DFT results

Sn3S3Se2Te in R3 | DFT-LDA | formation energy from the elements -0.35 eV per atom
KPbF3 in Pmmn | rev-vdW-DF2 (remark: doubtful: it includes the strain energy of another functional's geometry) | formation energy from the elements -2.57 eV per atom
GaPSe4 in P-42c | DFT-LDA (remark: doubtful: it relaxed to a cell whose proportions differ from the given one's by over 8%) | formation energy from the elements -0.22 eV per atom
Mn2IrB2 in Cmmm | PET-OMat-S (machine-learned potential) | formation energy from the elements -0.37 eV per atom
WGeSi in C2/m | hybrid DFT (HSE06) (remark: doubtful: it includes the strain energy of another functional's geometry) | formation energy from the elements -0.13 eV per atom
In3TiRh4 in P4/mmm | vdW-DF (remark: doubtful: it includes the strain energy of another functional's geometry) | formation energy from the elements -0.41 eV per atom
CaMg2Ni2 in I4/mmm | hybrid DFT (HSE06) | formation energy from the elements -0.07 eV per atom
InB2AlP4 in Pm | PET-OMat-S (machine-learned potential) | formation energy from the elements -0.04 eV per atom
Li2ThBr2I4 in C2/m | r²SCAN+D3(BJ)-ATM+SOC | formation energy from the elements -1.71 eV per atom
Ti2GeSi3 in C2 | r²SCAN+rVV10 (remark: doubtful: it includes the strain energy of another functional's geometry) | formation energy from the elements -0.50 eV per atom
NiPtF6 in R-3 | LAK (remark: doubtful: it includes the strain energy of another functional's geometry) | formation energy from the elements -2.04 eV per atom
Mg2TeS in Pm | vdW-DF-cx | formation energy from the elements -1.19 eV per atom
Mg2Hg4Se3S3 in P1 | hybrid DFT (HSE06) | formation energy from the elements -0.68 eV per atom
HgZnSe2 in P3m1 | PBEsol+D3(BJ) (remark: doubtful: it includes the strain energy of another functional's geometry) | formation energy from the elements -0.31 eV per atom
LuAlCO in R-3m | DFT (PBEsol) | formation energy from the elements -1.71 eV per atom
Ga4Al3As7 in R3m | DFT (PBEsol) | formation energy from the elements -0.37 eV per atom